## interstitially F-doped (101) twin boundary of C54-TiSi2, 1.24 solute atoms per square nanometre, a-axis shortest, c-axis longest
RPBE results
remark: not checked against measurements
most-stable-site segregation energy, bulk TiSi2 same-site reference, negative when bound: -0.30 eV